DFT results

Pd3Pt/Ag/Pd(111) at −0.5% strain, 0 °C was studied in RPBE energies in a Boltzmann average over cells with 0 to 3 CO, where its degree of surface coverage by CO equals 0.49 ML.
Within DFT-HSE06, ZrNI in R-3m is found to have a calculated min. direct gap of 2.74 eV.
BH4Na in P42/nmc, tetragonal was studied in DFT-r2SCAN, where its E_f equals -0.4 eV per atom. Experiment gives BH4Na (Fm-3m) a formation enthalpy of -188.6 kJ/mol (298 K).
Within r2SCAN+rVV10, BiTa6 in P4/nmm, tetragonal is found to have a volume of 20 Å³ per atom.
Within r2SCAN+rVV10, the (001) Bi2CsMgPt5 surface in P4/mmm, tetragonal is found to have a work function Φ of 1.8 eV.
Within r2SCAN+rVV10, Au5InK3 in Imma, orthorhombic is found to have a magnetic moment per atom of 0.0 μ_B/atom.
Within r2SCAN+rVV10, AcGeTc in P4/nmm, tetragonal is found to have a volume of 24 Å³ per atom.
Within DFT-HSE06, KSe4SiY in P21, monoclinic is found to have a calculated bandgap energy of 3.1 eV.
SbTe3 in R-3m, rhombohedral was studied in r2SCAN+rVV10, where its E_f equals 0.0 eV per atom.
Within drift-diffusion with HSE06 capture coefficients and PBE+U band edges corrected to HSE06, mercury in a 400 nm film of Ga21In15N36 with a doping density of 2×10^17 cm^-3 is found to have a Voc of 1.50 V.
Within DFT-r2SCAN, Pt3Sb in Pm-3m, cubic is found to have a magnetic moment per atom of 0.0 μ_B/atom.
ordered K0.2Na0.8Cl in R-3m, rhombohedral was studied in DD-RSH-CAM, where its calculated DD-RSH-CAM direct–fundamental gap difference Eg,dir − Eg equals 0.00 eV.
Bi2LaPd in P4/nmm, tetragonal was studied in DFT-r2SCAN, where its volume equals 28 Å³ per atom.
Within DFT-HSE06, F6Rb2Se in Fm-3m, cubic is found to have a calculated bandgap energy of 5.6 eV.
Within r2SCAN+U, Al3CoO6 in R3, rhombohedral is found to have a calculated min. direct gap of 3.40 eV.
Within PBE-D4, protonated Si-containing BPO4 with the ATS framework is found to have a BE of NH3 of 135 kJ/mol, a BE of H2O of 64.8 kJ/mol, a BE of PH3 of 52.4 kJ/mol and a maximum diameter of a sphere that can diffuse through of 5.2 Å.